Formula, Space group, Method, Atomic volume [A^3/atom]
Zr2Pt3Al, No. 166, rMS-RPBEl, 17.0
CoAuIn4, P4/mmm, DFT (r2SCAN), 21.4